First-principles data

[optB88-vdW//rev-vdW-DF2] HfF4(ads) on HfSi(210) (Si-term., b < c < a) (remark: the same calculation in rev-vdW-DF2 missed its lab check on binding energies): harmonic free energy of adsorption at 10 Pa and 200 °C = -1.00 eV, harmonic free energy of adsorption at 10 Pa and 300 °C = -0.73 eV, harmonic free energy of adsorption at 10 Pa and 400 °C = -0.46 eV
[rev-vdW-DF2] CH3OH* dissociation into CH2OH* + H* on ScSi(010) (Sc/Si termination, c < a < b setting): breaking C-H bond distance at the TS = 1.67 angstrom, abs(ν_imag) at the TS, rigid slab = 993 cm⁻¹, net QTAIM charge on the adsorbate in the transition state = -0.75 e, zero-point energy contribution to the forward activation barrier = -0.21 eV
[hybrid DFT (HSE06)] baddeleyite-type HfO2, complex of a Sr dopant on a Hf site and an interstitial Li atom (Sr(Hf)–Li(i)), charge 0, spin 1/2, about C1 symmetry, nucleus: O with 1 O at 2.11 Å and 4 Hf at 2.17 to 2.70 Å, with the most spin (remark: this charge is never the stable one): smallest-magnitude principal value of the ¹⁷O hyperfine tensor = 8.05 MHz, ¹⁷O A-tensor eigenvalue of intermediate magnitude = 9.49 MHz, ¹⁷O principal hyperfine coupling constant (largest in magnitude) = -256 MHz, core contribution to the ¹⁷O Fermi contact term = 75.9 MHz
[PBE0-D3(BJ) on r2SCAN+rVV10 geometries] amorphous InGaZnO4 network, reaction Ga-O + CH3OH → Ga-OCH3 + H-O of one molecule with one Ga-O bond, at one 1.85 Å bond picked as typical, with the attacked Ga bonded to 4 O, and the leaving O to 1 Ga, 1 Zn and 1 In at angles of 112° and 119° to the bond (remark: the same calculation in r2SCAN+rVV10 missed its lab check on reaction energies; a learned potential made the glass; other bonds change too; the search is unsure in glasses with a metal; the molecule falls apart with no barrier; the attacked bond doesn't fully break): ΔE_r with respect to the isolated gas molecule and the empty glass host (exothermic if < 0) = 1.96 eV
[DFT (r2SCAN)] PtAl2 (Fm-3m), N trapped at a vacancy of Pt, nearest neighbors of N: 4 Al (remark: not checked against measurements; the lowest interstitial has a host atom off its site, which may take a high barrier to reach; in the undisturbed crystal it would dissolve less, bind to vacancies much more strongly and perhaps move faster): interstitial N–vacancy binding energy without zero-point correction (positive = attractive) = 1.84 eV, ZPE-corrected binding energy of interstitial nitrogen to the vacancy (positive for attraction) = 1.84 eV
[RPBE ΔSCF on r2SCAN+rVV10 geometries] 0.25 ML O(hcp)/Ru(0001)-(2×2), surface Ru atom (bonded to H and 9 Ru, and to Si of the adsorbate; 1.1 Å below the adsorbate-free surface's top heavy atom) beside reacted SiH2(NEt2)2 (split into C8H20N2Si (on O and Ru) and 2 × H (on Ru)), adsorbed at an areal density of 0.57/nm² (remark: its lab check passed, but had no case like this; other products may be lower): E_B(Ru 3d5/2) (E_F = 0, calibrated to one experimental line) = 279.90 eV, Ru 3d5/2 binding energy shift relative to the substrate peak = -0.10 eV
[hybrid DFT (HSE06)] zinc-blende GaP (F-43m), Mn dopant on a Ga site (Mn(Ga)), charge 0, spin 2, about C3v symmetry, nucleus: Ga with 4 P at 2.36 to 2.37 Å, 3.82 Å from the atom with the most spin, mean of 3 alike (remark: the isotropic part lacks core polarization): gallium-69 contact hyperfine constant = 14.6 MHz, Ga-69 dipolar hyperfine constant A_dip (A∥ = A_iso + 2A_dip) = -0.37 MHz
[DFT (r2SCAN)] amorphous In-Ga oxide (In:Ga = 1:2), O atom (bonded to 1 In and 2 Ga; 3.83 Å from the defect) at an O vacancy (charge +2; the missing O was bonded to 1 In and 2 Ga; nearest metals Ga at 1.7 Å, Ga at 2.0 Å, In at 2.5 Å, Ga at 3.0 Å and Ga at 3.0 Å) (remark: such values missed their lab check; a learned potential made the glass): ¹⁷O C_Q = 4.90 MHz, quadrupolar asymmetry parameter η_Q = 0.60
[rev-vdW-DF2] reaction Ir(C2H4)2(acac)* → Ir(CH3C(O)CC(CH3)O)(C2H4)2* + H* on Ir(111) precovered with 7.4 Si per nm², 1.61 nm² cell, acac: acetylacetonate (remark: this method missed its lab check on clean surfaces' barriers; the clean surface's value is doubtful): transition-state destabilization relative to the clean surface, both energies referenced to the gas (positive = less stable) = 0.07 eV
[DFT (r2SCAN)] HfSi2 (Cmcm), Hf on Si's site paired with one Si vacancy (remark: not checked against measurements; the path runs obliquely to this direction): migration volume ΔV_m (∥ a) = 3.3 Å^3, ν_0 (Vineyard), a-axis hop = 14 THz, absolute value of the saddle-point imaginary phonon frequency for diffusion along a = 0.8 THz
[rev-vdW-DF2//r2SCAN+rVV10] InF3 bulk (R-3c), etch reaction InF3(s) + 2 Hacnac(g) → InF(acnac)2(g) + 2 HF(g) (acnac = 4-iminopent-2-en-2-olate) (remark: only r2SCAN+rVV10 has a lab check's verdict): overall reaction energy per atom removed = 1.90 eV
[r2SCAN with half a core hole] amorphous oxide with a metal composition of In:Ga:Zn = 2:3:1, O atom (neighbours Ga at 1.85 Å (which has 4 O), In at 2.09 Å (5 O), In at 2.14 Å (4 O); 2.57 Å from the defect) at an O vacancy (charge +2; the missing O was bonded to 3 In; nearest metals In at 2.2 Å, In at 2.4 Å, In at 2.7 Å, Ga at 2.8 Å and Zn at 3.3 Å), broadening of 1 eV, energy axis shifted so the ZnO peak matches experiment (remark: not checked against measurements; a learned potential made the glass): absolute height of the 1st of 3 peaks in the oxygen K-edge absorption spectrum = 0.88 Mb, absolute height of the 2nd of 3 peaks in the oxygen K-edge absorption spectrum = 1.04 Mb, O K-edge XANES intensity at the top of peak 3 of 3 (as a cross section) = 0.78 Mb
[RPBE+D4] C diffusion along the coincidence interface of Rh(111) with two sheets of graphene, matched at 13:16 surface cells, rotated by 13.9°, graphene strained by -1.6% and -1.6% (remark: the same calculation in r2SCAN missed its lab check; an idealized interface; its electronic state is unsure; its dispersion energy is unsure): carbon interstitial migration energy in the [-101] direction = 0.84 eV, carbon interstitial migration energy in the [1-21] direction = 0.84 eV
[HSE06 on r2SCAN geometries] GaAlAs2 (P-4m2) with a substitutional Te concentration of 6.8×10²⁰/cm³ (3.12% of As lattice sites), ordered alloy, neutral dopants in a periodic supercell, undoped r2SCAN lattice parameters, without SOC (remark: this method missed its lab check; the sampled k-points may miss some valleys): increase in the absorption threshold energy on adding the same number of electrons to the undoped host in jellium = 0.335 eV, optical mass of the pristine host at the same free-electron density with compensating jellium = 0.323 m0, unscreened plasma frequency of the undoped host with the same number of electrons in a jellium background = 1.71 eV
[r2SCAN-D4/SMD//B3LYP-D4 with no outer waters] ligand-exchange equilibrium [Zn(H2O)6]²⁺ + C4H13N3 ⇌ [Zn(C4H13N3)(H2O)3]²⁺ + 3 H2O in water, ligand, in any protonation state: diethylenetriamine (remark: the same calculation in ωB97M-V/SMD missed its lab check; the method's mean absolute error on like measurements is 10.1 log units): log stability constant (log₁₀ K) at 25 °C = 17.1
[HSE06 on r2SCAN+rVV10 geometries] antipolar orthorhombic (Pbca) HfO2 with S on 6.25% of the anion sites, supercell of Hf32O60S4, σ_ij = 0 for all components (remark: not checked against measurements): computed band gap E_g (counting any defect levels) = 4.0 eV